Calculated properties

compound  symmetry  case  theory  remark  result
Hf(NEtMe)4 adsorbed on 4H-SiC(0001), with one H on each top Si atom  -  undissociated, 0.64 molecules/nm²  r2SCAN+rVV10  -  total Bader charge summed over the adsorbate atoms, net of nuclear charge -0.01 e; vacuum level shift ΔE_vac due to adsorption -0.10 eV
the aqueous equilibrium [Sn(H2O)5]²⁺ + C2H3O2⁻ ⇌ [Sn(C2H4O2)(OH)(H2O)2]⁺ + 2 H2O  -  ligand, in any protonation state: acetate  ωB97M-V/C-PCM//B3LYP-D4 with no outer waters  the same calculation in ωB97M-V/SMD missed its lab check  log10 K_assoc at T = 25 °C 16.4
amorphous-phase InGaZnO4  -  Zn atom (bonded to 4 O; 3.61 Å from the defect) at an O vacancy (charge +2; the missing O was bonded to 1 In and 2 Ga; nearest metals Ga at 1.9 Å, Ga at 2.2 Å, In at 2.3 Å, Zn at 2.8 Å and Zn at 2.9 Å)  HSE06 on r2SCAN geometries  such values missed their lab check; a learned potential made the glass  ⁶⁷Zn quadrupolar coupling constant C_Q 23.9 MHz
bare Cu(111)  -  reaction [C5H4N]* + Ru(tmm)(CO)3 → [C5H4N]Ru(tmm)(CO)2* + CO (Ru(tmm)(CO)3 = tricarbonyl(trimethylenemethane)ruthenium) at a full inhibitor layer of pyridine (bound by pyridine → C5H4N* + ½ H2; 4.7 per nm²), less one molecule per cell,, 1.48 nm² cell, gas at 10 Pa  transition-state theory on r2SCAN+rVV10  not checked against measurements; from a constrained structure, not a true saddle; the final products' energy is unknown; with estimated vibrations  log10 of the net rate per site in s⁻¹ at 150 °C, for this reaction in the absence of competing ones -32.2; log10 of the net rate per site in s⁻¹ at 250 °C, for this reaction in the absence of competing ones -26.2; log10 of the net rate per site in s⁻¹ at 350 °C, for this reaction in the absence of competing ones -22.0
gaseous SnF2(OH)2⁺  -  doublet, cation of: difluorodihydroxotin  ωB97X-D3(BJ)  -  Hirshfeld partial charge on tin 1.13 e; Hirshfeld (stockholder) charge of each F atom -0.18 e; Hirshfeld charge on each OH ligand 0.11 e; Hirshfeld spin population ρ_spin(Sn) 0.00; spin population (Hirshfeld) of each fluorine atom -0.01; Hirshfeld spin population ρ_s of each hydroxo group 0.51
a-Al2O3 with F coverage of 7.2 nm⁻²  -  surface O atom (bonded to 3 Al; 3.7 Å below the adsorbate-free surface's top heavy atom) beside intact adsorbed AlEt3, surface coverage 0.90 nm⁻²  HSE06 ΔSCF on r2SCAN+rVV10 geometries  its lab check passed, but had no case like this; one small patch, and a learned potential made the glass; the surface is metastable, as it has a lower form; partly dissociated, with a bond stretched by over 18%; a bond of the surface opens  O 1s BE (vs. E_vac of the adsorbate-free surface, one-point calibration to experiment) 537.45 eV; ΔE_B(O 1s) relative to the substrate line -0.27 eV
TaN  P-62m  Cl trapped at a vacancy of Ta, the lowest of the inequivalent Ta sites, Cl next to 1 Ta and 6 N, including the vacancy's formation, Cl taken from HCl with release of H2, removed Ta referred to the pure element  RPBE on rescaled r2SCAN geometries  not checked against measurements  solution energy E_sol excluding zero-point energy 6.83 eV; solution energy including r2SCAN zero-point energy 6.84 eV
reaction CpH* → (Cp)* + H* on Sc/Si-terminated ScSi(010) (axes c < a < b)  -  -  r2SCAN+rVV10//rev-vdW-DF2  not checked against measurements  ΔE_rxn (species adsorbed separately) -1.05 eV
splitting of the silicon–nitrogen bond of SiF2-NH in the SiF2NH(SiH2NH)2 ring, a molecular model of silicon nitride, through H3O⁺-mediated acid hydrolysis in water  -  3 additional explicit water molecules, 1 M etchant, associative mechanism  ωB97M-V/C-PCM//B3LYP-D4  this method missed its lab check; ωB97M-V's Si-N barriers are far below those from measured etch rates  free energy of activation ΔG_act (25 °C, max. rise from reactants or any prior minimum) 62.0 kJ/mol; log10 of the reaction rate per bond in 1/s from the Eyring equation at 25 °C with 1 M etchant 1.9
Ir  No. 225  Cd_Ir defect  RPBE + defect scattering theory  -  specific residual resistivity (dilute limit) 3.99 μΩ cm per at.%
aminated (001) surface of monoclinic HfO2, bearing bridging NH2 and OH at 3.8 and 3.8 nm⁻², respectively, after adsorbing 5.7 HCl per nm²  -  surface unit cell of 1.05 nm²  rev-vdW-DF2//r2SCAN+rVV10  a rebuilt layer, which a real surface needn't reach; the starting surface has a lower form  shift of the vacuum level from the unmodified surface, relative to the potential deep in the slab 0.81 eV
quartz (SiO2)  No. 154  Hf_i diffusion, path: the lowest for long-range travel along one line, charge +4  DFT (PBEsol)  depends on the cell's size; a rival form or path lies close; not checked against measurements  migration volume (positive if pressure raises the barrier) 8.6 Å³; ∂E_m/∂ε_biax in the (001) plane, tensile strain positive -123 meV/%; (∂E_m/∂ε)_min over orientations, uniaxial stress along [100], tension positive -69 meV/%; maximum strain derivative of the migration barrier over orientations, uniaxial stress along [100] (tensile strain positive) -39 meV/%
gaseous SbO2F  -  name: fluorodioxoantimony  ωB97M-V//ωB97X-D3(BJ)  not checked against measurements; spin-contaminated  first VDE of the corresponding monoanion 4.19 eV
gaseous Fe(OAc)3  -  -  PBE0-D3(BJ)  -  molecular dipole 0.16 D; HOMO level -7.97 eV; theoretical HOMO-LUMO energy gap 4.85 eV; E_ZPVE 405.3 kJ/mol; S°(298 K) 561 J/(mol K); harmonic wavenumber of the most intense infrared absorption 1534 cm^-1
polar orthorhombic (Pca21) ZrO2 with La on 3.12% of the cation sites and Cl on 1.56% of the anion sites  -  zero external stress, random alloy modelled by one Zr31LaO63Cl SQS  DFT (PBEsol)  not checked against measurements  Hill average of the bulk modulus, K_H 195 GPa; arithmetic mean of the Voigt and Reuss shear moduli 97 GPa
reaction [Zn(H2O)6]²⁺ + NO3⁻ ⇌ [Zn(NO3)(H2O)5]⁺ + H2O in aqueous solution  -  ligand, in any protonation state: nitrate  DLPNO-CCSD(T)/CBS//B3LYP-D4 plus ωB97M-V/SMD solvation with no outer waters  the same calculation in ωB97M-V/SMD missed its lab check; the method's mean absolute error on like measurements is 9.5 log units  log10 K_assoc at T = 25 °C 0.9
an isolated pair of neutral P and K atoms  -  lowest electronic state found, relative to the separate atoms  scalar-relativistic PBE0  not checked against measurements  V(r = 0.45 Å) 923.6 eV; V(r = 0.5 Å) 691.0 eV; V(r = 0.6 Å) 418.1 eV; V(r = 0.7 Å) 275.2 eV; V(r = 0.8 Å) 188.1 eV; V(r = 0.9 Å) 127.5 eV
O atom adsorbed on Mo(321) at a Si precoverage of 16.2 nm⁻²  -  1.11 nm² surface supercell  rev-vdW-DF2  -  nearest surface Si distance from adsorbate O 1.69 Å
RhAl  Pm-3m  free-standing 1.2 nm diameter [110] nanowire, 36 atoms per repeat, as Al18Rh18, 300 K, current along the wire  PBEsol on rescaled r2SCAN geometries  not checked against measurements; a slightly lower magnetic state may exist  G_ball 10.6 G₀; ballistic conductance per unit cross-sectional area 0.729 ×10¹⁵ S/m²; ratio of ballistic conductance per cross-sectional area to that of the bulk 1.72; bulk-normalized conductivity (CRTA, same τ as bulk) 1.00
the gas-phase protolysis GeH4 + HCl → GeH3Cl + H2  -  -  PW6B95-D3(BJ)//ωB97X-D3(BJ)  the same calculation in ωB97M-V missed its lab check on activation energies  H(TS) − H(separated reactants) at 298 K on the singlet (S = 0) surface 160.7 kJ/mol
CH on Si-terminated tetragonal WSi2(112)  -  -  rev-vdW-DF2  this method missed its lab check; the surface itself rearranges  E_f (vs. CH4(g), H2(g)) 0.76 eV
pristine TiN(100)  -  reaction Et2S → C4H9S* + H* (by C-H scission, on the surface's metal atoms; Et2S = diethyl sulfide), 1.16 nm² surface unit cell  r2SCAN+rVV10  -  C–H separation at the saddle point for the bond that breaks 1.67 Å; lower limit of the transition-state imaginary frequency 966 cm^-1
amorphous phase of In-Ga-Zn-O with 1:3:2 cation stoichiometry  -  O atom (bonded to 2 Ga and 1 Zn; 2.76 Å from the defect) at an O vacancy (charge +2; the missing O was bonded to 1 In and 2 Ga; nearest metals Ga at 2.3 Å, In at 2.3 Å, Ga at 2.8 Å, Ga at 3.2 Å and Ga at 3.2 Å)  r2SCAN meta-GGA  not checked against measurements; a learned potential made the glass; without the cell's charged background, about 0.2 eV higher per unit of positive charge; with the core hole its sign may differ  initial-state O 1s core-level binding energy shift relative to the O average in the defect-free film -0.09 eV; O 1s binding energy shift without final-state effects, relative to the same atom in the absence of the defect 0.19 eV
polar dissociation of an isolated GeHI2 molecule to GeHI⁺ and I⁻ by electron impact  -  -  CCSD(T)//ωB97X-D3(BJ)  not checked against measurements  thermodynamic energy threshold E_thr at 0 K 7.34 eV
amorphous-phase In2O3  -  O atom (bonded to 4 In; 3.16 Å from the defect) at an O vacancy holding one H (charge +1; as H on metal; the missing O was bonded to 3 In; nearest metals In at 1.9 Å, In at 2.0 Å, In at 2.9 Å, In at 3.6 Å and In at 3.7 Å)  r2SCAN meta-GGA  such values missed their lab check; a learned potential made the glass; the sign means little, as η is near 1  NQCC C_Q for ¹⁷O -2.81 MHz; EFG tensor asymmetry 0.90
gas-phase dissociative electron attachment e⁻ + InMe2(SiH3) → InMe(SiH3) + CH3⁻  -  -  PBE0-D3(BJ)//ωB97X-D3(BJ)  not checked against measurements  thermodynamic energy threshold E_thr at 0 K 2.64 eV
gas-phase dissociative ionization e⁻ + HfCl4(thf) → HfCl4 + THF⁺ + 2 e⁻  -  thf: tetrahydrofuran  ωB97M-V//ωB97X-D3(BJ)  not checked against measurements  thermodynamic energy threshold E_thr at 0 K 10.23 eV
Ga-substituted 4H-SiC (P63mc, dopant concentration 7.6×10²⁰ cm⁻³, 1.56% of Si positions)  -  neutral dopant in a periodic supercell, hexagonal site with 4 C neighbors, undoped r2SCAN lattice parameters, 3m site symmetry, without SOC  HSE06 on r2SCAN geometries  not checked against measurements; another form is close in energy, and other methods may prefer it  ΔE_VBM (doped minus undoped, host cores aligned) 0.143 eV; VBM spectral weight 84 %; Ga character of the VBM 3.8 %; dopant-induced CB edge shift (host-core reference) 0.055 eV; Bloch character retained by the conduction band edge 99 %; proportion of the CBM wavefunction residing on Ga 0.5 %
interstitial La in a-SiOₓ with stoichiometry parameter x = 1.5  -  E_F = E_CBM − E_g/2  PBEsol on r2SCAN geometries  not checked against measurements; the glass is a bond-switching model  most stable charge state 1 e
gas-phase reaction Fe(iPr-amd)2 → Fe(iPr-amd) + iPr-amd  -  iPr-amd: N,N'-diisopropylacetamidinato  a collision-limit estimate on ωB97M-V//PBE0-D3(BJ)  not checked against measurements; a ground state's spin is unsure  upper bound on log10(k∞/s⁻¹) at 200 °C -26.2; upper bound on log10(k∞/s⁻¹) at 300 °C -17.9; upper bound on log10(k∞/s⁻¹) at 400 °C -12.0
sublimation 1/2 Ga2(tBu)4(CH5N2)2(s) → GaC9H23N2(g) (CH5N2 has SMILES CN[NH-])  -  crystalline molecular solid, P21/c symmetry, primitive-cell Z = 4  rev-vdW-DF2  this method missed its lab check on differences between like compounds; this functional's sublimation energies depend on the pseudopotentials  electronic sublimation energy (no vibrational corrections) 149.5 kJ/mol; ΔH_sub(298 K) estimated as ΔE_static − 2RT 144.5 kJ/mol
Ni  Fm-3m  Ru migration by the vacancy mechanism, path: the lowest for long-range travel, on Ni's site, paired with a vacancy of Ni  DFT (PBEsol)  a rival form or path lies close; the same calculation in RPBE missed its lab check  migration volume (positive if pressure raises the barrier) 0.7 Å³; dE_m/dε for in-plane biaxial strain, (111) plane (ε > 0 in tension, min. over orientations) -44 meV/%; biaxial strain sensitivity of the activation energy for migration, (111) plane, tension positive, signed maximum over orientations 16 meV/%; (∂E_m/∂ε)_min over orientations, uniaxial stress along [100], tension positive -87 meV/%; maximum strain derivative of the migration barrier over orientations, uniaxial stress along [100] (tensile strain positive) 40 meV/%